GaN, Sn_{Ga}-Mn_{Ga}, lowest-energy structure taken separately for each charge | HSE06 (remark: the pair may not be bound; a doubtful electronic state; it may have changed its form; not checked against measurements) | transition level above the valence band top at -2% biaxial strain in the (001) plane (+2/+1) 0.429 eV
unterminated wurtzite-phase ZnO(101̄0), recoil ejection of O from the surface, O sitting 0.99 Å below the top atom, 4-fold coordinated to substrate Zn, kicked straight out along the normal, lateral cell area 1.34 nm², 0 K | r2SCAN (remark: not checked against measurements) | frozen-atom removal energy (to take neutral O far away with every atom frozen) 6.89 eV